Relaxed structures from a DFT study of Zn on Al's site near the interface of amorphous Al2O3 on amorphous InGaZnO4

They can include metastable forms and reference structures, such as a clean host or a free molecule. Learned potentials proposed many of the starting structures, and made any amorphous part.

A periodic cell (Al103Ga40In40O316Zn41, charge -1), relaxed in HSE06:
540
Lattice="11 11 0 -11 11 0 0 0 25.6374" pbc="T T T"
O -3.413 9.464 0.225
O 7.584 9.461 0.242
O 0.276 9.906 0.233
O 0.26 20.902 0.24
Ga -2.705 3.741 0.316
Ga -2.693 14.741 0.292
In 2.59 3.952 0.5
In 2.588 14.942 0.479
O -5.288 7.188 0.649
O 5.702 7.187 0.628
Zn -4.085 11.228 0.637
Zn 6.854 11.212 0.604
Zn -7.448 11.541 0.665
Zn 3.59 11.523 0.679
O -2.014 5.317 1.081
In -0.043 6.126 1.145
In -7.416 7.509 1.055
In 3.587 7.52 1.072
O 1.394 7.696 1.109
In -1.582 9.067 1.057
Ga -5.302 16.311 1.075
O -2.007 16.313 1.053
Ga 5.691 16.299 1.073
In -0.035 17.121 1.136
O 1.395 18.701 1.105
In -1.59 20.071 1.088
O -5.144 14.225 1.171
O 5.858 14.215 1.173
O 3.846 5.398 1.296
O 3.838 16.392 1.269
O -1.927 2.671 1.62
Zn -0.018 2.876 1.635
O -7.641 9.797 1.57
O 3.343 9.759 1.557
O -7.928 13.206 1.629
O 3.067 13.206 1.617
O -1.918 13.676 1.608
Zn -0.011 13.874 1.605
O 0.393 0.946 1.742
O 0.401 11.953 1.722
Zn -9.519 9.633 1.814
Zn 1.475 9.628 1.824
O 0.917 4.468 2.19
O 5.647 11.294 2.168
O 0.93 15.453 2.163
O -5.174 11.282 2.309
O -1.313 7.518 2.523
O -2.166 10.55 2.49
O -1.322 18.496 2.524
O 8.857 10.497 2.594
Ga -5.165 13.101 2.561
Ga 5.819 13.063 2.551
O -4.607 5.547 2.858
Zn -2.538 5.766 2.942
O -4.591 16.573 2.858
Zn -2.542 16.77 2.907
O -6.681 7.687 3.057
O 4.359 7.706 3.08
Ga -0.601 11.278 3.089
Ga 10.423 11.273 3.139
In -6.694 9.858 3.447
In 4.351 9.889 3.409
Ga -8.123 13.006 3.429
Ga 2.879 12.999 3.413
Zn -2.152 2.79 3.539
O 0.439 9.713 3.494
Zn -2.131 13.847 3.52
O 0.455 20.684 3.49
O 1.122 6.717 3.716
O 1.119 17.686 3.668
O 7.17 12.924 3.794
O -3.815 13.032 3.811
Ga -0.213 7.959 3.948
O 4.634 13.633 3.88
O -6.372 13.661 3.87
Ga 1.392 15.845 3.938
Ga -0.211 18.927 3.943
Ga 1.374 4.865 3.967
Zn 5.043 15.633 3.998
Zn -5.971 15.683 3.992
In -3.589 10.893 4.131
O -8.061 11.325 4.107
O 2.942 11.316 4.076
O -1.701 15.547 4.25
O -1.709 4.497 4.261
Zn 2.949 7.108 4.28
In -4.958 7.305 4.269
In 6.08 7.36 4.312
O 6.129 9.424 4.34
In 7.559 10.886 4.325
O 1.674 13.977 4.347
Zn 2.923 18.091 4.263
O 1.673 2.989 4.353
O -4.931 9.361 4.376
O -0.885 1.433 4.521
O -0.865 12.445 4.482
O 3.25 16.153 4.546
O 3.234 5.164 4.563
O -3.079 6.876 4.994
Zn -9.341 10.132 5.014
Zn 1.673 10.158 5.019
O -7.964 8.8 5.125
O 3.037 8.824 5.133
O -3.069 17.936 5.084
O -2.223 10.057 5.502
Ga 5.712 13.345 5.523
Ga -5.278 13.384 5.495
O 6.214 15.137 5.526
O -4.805 15.186 5.524
Zn 0.11 2.882 5.633
O -0.35 8.096 5.74
O 8.872 10.108 5.744
Zn 0.148 13.939 5.663
O -0.306 19.056 5.729
O 0.879 15.875 5.843
O 0.848 4.875 5.866
O -4.416 11.849 5.928
In -2.742 4.982 5.958
O 6.63 11.866 6.024
In -2.735 16.015 5.957
O -5.892 6.797 6.115
O 5.076 6.833 6.11
In 2.784 3.986 6.345
In 2.804 15.002 6.339
In -1.197 11.519 6.49
In -2.325 8.212 6.56
O -6.852 13.278 6.56
O 4.125 13.283 6.559
Zn 0.305 6.519 6.705
O -10.051 10.68 6.734
O 0.861 10.718 6.711
Zn 0.327 17.491 6.717
In -2.234 19.216 6.699
In -7.073 8.254 6.936
In 3.912 8.295 6.948
In 9.91 11.491 6.852
O -1.25 13.577 7.03
O 1.486 2.495 7.144
O -1.275 2.589 7.081
Zn -8.241 11.889 7.093
Zn 2.741 11.906 7.125
O 1.501 13.523 7.183
O -6.797 10.345 7.306
O 4.183 10.382 7.324
Zn -5.351 5.374 7.41
O -1.588 6.296 7.354
Zn -5.358 16.379 7.369
O -1.546 17.227 7.376
O 1.759 7.677 7.598
O 1.831 18.608 7.588
In -4.618 10.795 7.665
O -3.553 4.448 7.8
O -3.921 8.789 7.803
O 7.064 8.791 7.84
In 6.433 10.813 7.769
O -3.555 15.415 7.783
Ga 0.845 9.286 7.908
Ga 0.896 20.209 7.88
O 4 4.461 7.957
O 3.989 15.473 7.972
O -2.55 11.402 8.137
O 8.445 11.402 8.39
In -2.896 13.539 8.494
In 8.069 13.576 8.546
Ga -6.57 13.694 8.524
Ga 4.386 13.709 8.538
O -0.812 19.867 8.47
O -0.846 9.046 8.634
O -4.901 12.868 8.636
O 6.053 12.901 8.624
In 0.259 3.027 8.781
In 0.264 14.007 8.81
Zn -2.408 5.531 9.007
O -6.76 8.291 9.036
O 4.214 8.308 9.048
Zn -2.421 16.475 9.018
O -7.641 12.137 9.075
O 3.32 12.169 9.115
O -0.03 0.99 9.243
Ga -7.091 10.18 9.204
Ga 3.892 10.204 9.206
O -5.07 6.083 9.306
O 5.919 6.093 9.259
O -9.001 9.717 9.334
O 1.985 9.754 9.347
O -0.023 12.078 9.534
O -1.507 3.841 9.644
Zn 2.261 7.543 9.563
In -4.674 8.117 9.648
O -1.543 14.76 9.634
Zn 2.289 18.55 9.577
In 6.314 8.113 9.661
O -5.274 10.363 9.796
O 5.673 10.405 9.848
O 1.716 3.894 9.946
In -1.625 10.913 9.966
Zn -9.351 11.511 10.024
O 1.676 14.894 10.021
Ga -0.984 7.894 10.139
Zn 1.671 11.493 10.146
Ga -1.002 18.901 10.071
O -2.658 7.06 10.237
O -2.656 18.024 10.209
O 0.49 6.873 10.343
O -6.462 14.42 10.343
Ga 4.721 5.277 10.363
In 9.398 11.185 10.355
O 4.521 14.416 10.374
Ga 4.731 16.273 10.418
O 0.504 17.921 10.383
Zn -4.847 12.233 10.541
Zn 6.043 12.338 10.552
O -2.895 12.488 10.584
O 7.954 12.747 10.604
O 3.226 6.387 10.761
O 3.247 17.407 10.788
Ga 2.891 2.995 11.144
Ga 2.866 14.017 11.199
O -1.288 20.329 11.237
O -1.237 9.371 11.289
In 1.182 5.236 11.574
O -8.808 12.384 11.617
In 1.197 16.328 11.605
In -1.809 2.967 11.734
O 2.167 12.415 11.716
In -1.794 13.837 11.73
O -7.584 9.353 11.8
O 3.382 9.343 11.855
O 5.45 5.923 12.021
Zn -3.425 6.311 12.024
Ga -6.755 7.511 11.996
Ga 4.218 7.501 11.971
O -5.09 8.469 11.97
O 5.896 8.467 11.955
Zn -3.421 17.28 11.975
O -5.53 5.912 12.072
O -0.905 0.919 12.239
O 0.143 3.365 12.167
O -5.741 12.223 12.221
O 5.212 12.201 12.257
O -0.05 14.698 12.261
Zn -5.997 10.334 12.387
Zn 5.018 10.309 12.356
O -2.877 15.513 12.387
O 2.836 4.19 12.52
O -2.757 4.61 12.539
O 2.861 15.263 12.521
Ga 0.809 1.37 12.836
O -0.864 12.091 12.808
Ga -1.209 8.97 13.093
Ga 0.959 12.267 13.082
Ga -1.208 19.986 13.056
O -2.704 7.801 13.226
O -2.696 18.783 13.216
Ga 2.29 9.113 13.345
Ga -8.726 9.15 13.264
Zn 4.333 4.898 13.42
O 0.357 5.686 13.415
O 0.537 8.329 13.423
O 0.529 19.3 13.4
O 3.259 7.327 13.5
Zn 4.38 15.857 13.472
O 3.263 18.408 13.516
O 0.595 16.626 13.643
O -9.502 10.797 13.745
Ga -5.075 13.047 13.684
Ga 5.999 12.963 13.685
O 7.855 13.121 13.668
Ga 6.681 8.432 13.773
Ga -4.319 8.46 13.785
O -3.223 13.185 13.778
O 1.566 10.761 13.941
O 5.905 14.769 14.015
O -5.128 14.851 14.011
Al 0.068 15.006 14.047
Al -3.243 15.054 14.049
Al -3.276 4.044 14.135
Zn -0.093 3.984 14.098
O -4.776 10.206 14.077
O 6.258 10.183 14.088
O 1.03 13.554 14.339
O 0.438 2.076 14.492
Al 0.59 6.936 14.539
O 9.502 10.045 14.531
O -1.523 9.953 14.594
Al 0.641 18.011 14.631
In -1.704 12.08 14.799
O -1.55 14.814 14.834
In 9.382 12.204 14.88
O -3.524 16.572 15.029
O -1.784 3.638 15.084
O -3.559 5.617 15.064
O 3.07 9.177 15.129
O -7.974 9.282 15.095
O 5.73 7.573 15.208
Al 3.59 7.448 15.316
Al -7.394 7.56 15.327
O -5.252 7.655 15.254
O 4.134 16.736 15.338
O 4.104 5.656 15.354
O -5.723 12.462 15.355
O 5.375 12.451 15.396
Al -9.18 10.51 15.49
O 1.911 6.673 15.637
O -0.813 7.216 15.568
O -0.814 18.282 15.574
Al 1.952 10.428 15.685
Al 6.229 10.924 15.696
Al -4.844 10.956 15.674
O 1.962 17.788 15.734
O 2.974 3.341 15.768
O 3.098 14.424 15.841
Al -5.182 16.662 15.789
Al -5.18 5.763 15.874
Al -1.153 8.955 16.015
Al -2.361 17.508 16.035
Al -1.206 20.028 15.983
Al 1.26 2.457 16.143
Al 2.385 4.99 16.091
Al -2.366 6.491 16.08
Al 1.425 13.541 16.086
O 0.681 15.28 16.107
Al 2.46 16.07 16.084
O 0.623 4.206 16.205
O -3.204 11.345 16.217
O 8.165 8.272 16.317
O 7.864 11.346 16.255
O -8.829 11.969 16.328
O 2.249 12.008 16.314
O 0.422 20.717 16.343
O -2.784 8.254 16.403
O 0.451 9.666 16.393
Al -6.468 13.761 16.391
Al 4.626 13.774 16.41
O -0.466 12.887 16.457
O -0.524 1.86 16.75
Al -1.169 14.59 16.657
Al -1.242 3.564 16.814
O 5.525 9.73 16.779
O -5.473 9.779 16.816
O -5.276 15.083 16.76
O 5.743 15.144 16.781
Al 6.493 8.193 16.908
Al -4.468 8.262 16.959
O -2.918 13.831 17.234
O -2.061 16.162 17.18
O -2.107 5.17 17.265
O 3.915 7.643 17.275
O -7.068 7.704 17.28
O -4.343 17.368 17.339
O -4.371 6.436 17.407
O 8.017 13.819 17.425
Al -3.729 15.342 17.594
Al -3.756 4.351 17.684
O 2.722 10.163 17.681
Al 4.177 9.291 17.826
O -8.277 10.195 17.801
Al 7.892 12.143 17.841
Al -3.108 12.177 17.773
O 2.504 5.206 17.853
Al -6.825 9.342 17.857
O -6.732 12.935 17.913
O 4.305 12.95 17.926
O 2.524 16.239 17.854
O 1.533 2.574 18.116
Al 0.973 9.588 18.104
Al 2.639 12.066 18.139
O 1.545 13.594 18.059
Al 0.974 20.615 18.055
Al -8.394 12.049 18.166
Al 2.719 6.861 18.349
Al 2.715 17.908 18.324
O -0.676 14.527 18.49
O 1.351 18.969 18.531
O -0.697 3.549 18.61
Al 1.12 4.307 18.637
O 1.378 7.953 18.573
O -0.792 9.11 18.625
O 6.455 11.493 18.645
Al -0.108 12.803 18.632
Al 1.151 15.325 18.618
O -0.819 20.107 18.566
Al -0.154 1.792 18.677
O -4.252 8.535 18.738
O 6.701 8.467 18.693
O -4.518 11.569 18.657
O -1.676 11.827 18.745
O 0.876 11.222 18.832
O 0.109 5.777 18.91
O -10.177 11.203 18.87
O 9.275 11.824 18.869
O 0.116 16.762 18.89
Al -3.804 17.77 19.133
Al -3.803 6.82 19.186
Al -1.544 16.062 19.195
Al -1.552 5.089 19.261
Al -0.306 7.46 19.311
O -3.544 15.754 19.311
O -2.066 17.841 19.313
Al -0.312 18.458 19.259
O -3.566 4.8 19.382
O -2.066 6.868 19.383
Al -5.9 12.535 19.463
Al 5.117 12.508 19.467
O 4.533 9.338 19.62
O -6.446 9.369 19.647
Al -1.525 10.33 19.669
Al 9.482 10.287 19.679
Al 6.365 9.947 19.781
Al -4.626 10.001 19.807
O -7.661 11.924 19.905
O 3.343 11.887 19.872
O 3.447 17.772 19.935
O 3.457 6.73 19.951
O 5.945 6.388 20.347
O 1.879 15.26 20.33
O 1.857 4.261 20.353
O -5.066 6.427 20.384
O 0.454 12.931 20.442
O -5.022 13.822 20.449
O 5.982 13.813 20.445
O 0.434 1.912 20.49
O 7.981 10.105 20.493
O -3.013 10.21 20.521
Al -6.166 7.8 20.745
Al 4.834 7.761 20.735
Al -10.057 11.198 20.744
Al 0.967 11.216 20.722
O 2.051 9.767 20.848
Al -4.853 15.632 20.786
Al 6.142 15.649 20.803
O -8.938 9.776 20.876
Al -7.257 10.502 20.942
Al 3.744 10.469 20.928
O -5.436 11.382 20.885
O 5.568 11.356 20.879
O -1.241 15.722 20.929
O -1.241 4.74 20.982
O 0.11 7.484 21.034
Al 2.944 16.498 21.039
O 0.103 18.489 20.989
Al 2.939 5.476 21.069
O -0.568 10.406 21.101
O -0.579 21.363 21.122
Al 1.296 3.01 21.48
O -4.807 8.817 21.472
O 6.171 8.783 21.46
Al 1.306 14.017 21.462
O 4.365 4.573 21.643
O 4.367 15.593 21.63
Al 0.061 5.786 21.839
Al 1.663 8.181 21.784
Al -4.408 12.68 21.807
Al 6.597 12.676 21.804
Al 0.048 16.795 21.789
Al 1.653 19.181 21.772
O -7.395 8.24 22.014
O 3.604 8.249 22.002
Al -3.406 9.636 22.14
Al 7.58 9.604 22.127
O 1.815 17.288 22.14
O 1.83 6.289 22.172
O -2.741 13.351 22.237
O -3.821 4.866 22.318
O 8.258 13.353 22.251
O -3.813 15.859 22.297
Al -2.139 4.205 22.41
Al -2.126 15.204 22.381
O 1.002 11.483 22.536
O -8.32 13.455 22.515
O 2.693 13.468 22.495
O 0.445 3.987 22.649
O -10.017 11.456 22.563
O 0.43 14.982 22.618
O 3.852 10.932 22.731
O -7.14 10.942 22.758
Al -0.39 10.253 22.878
Al -6.865 14.366 22.917
Al 4.144 14.381 22.903
Al -0.409 21.234 22.896
O -1.942 9.083 22.989
O 9.038 9.071 23.003
O -4.005 11.122 23.012
O 6.993 11.106 22.985
O -1.204 5.945 23.122
O -5.393 13.405 23.123
O 5.614 13.421 23.106
O -1.213 16.945 23.077
O 0.768 8.871 23.281
Al -8.545 11.85 23.314
Al 2.472 11.863 23.306
O 0.745 19.842 23.28
O -5.967 6.46 23.624
O 5.038 6.454 23.585
Al -6.851 7.925 23.635
Al 4.151 7.916 23.625
Al -4.422 5.769 23.724
Al -5.65 10.845 23.72
Al 5.345 10.83 23.682
Al -4.42 16.758 23.707
Al -1.718 7.473 23.765
Al -1.717 18.46 23.766
Al -2.304 12.72 23.851
Al 8.695 12.723 23.865
O -1.691 3.539 24.205
O -3.415 7.172 24.191
O -5.634 9.142 24.249
O 5.376 9.133 24.232
O -1.009 11.53 24.176
O 9.976 11.523 24.195
O -1.686 14.54 24.186
O -3.414 18.156 24.192
Al 0.097 3.918 24.336
Al 0.102 14.92 24.31
O -6.938 14.481 24.683
O 4.067 14.487 24.669
O 2.838 8.044 24.758
O 2.831 19.061 24.761
Al 1.052 8.395 25.01
O -8.864 11.527 24.973
O 2.159 11.532 24.965
Al -5.282 13.657 25.015
Al 5.715 13.652 25.004
Al 1.038 19.39 25.011
O -4.304 4.614 25.106
O 5.18 11.823 25.147
O -4.309 15.608 25.095
O 1.007 5.112 25.227
O -0.73 7.668 25.229
Al -4.442 8.223 25.192
Al 6.566 8.22 25.185
O -5.803 11.82 25.209
O -3.494 12.961 25.167
O 7.494 12.954 25.168
O 1.005 16.117 25.204
O -0.739 18.66 25.236
O 0.556 2.555 25.345
O 0.572 13.558 25.317
Al 0.427 0.733 25.507
Al 0.451 11.733 25.492
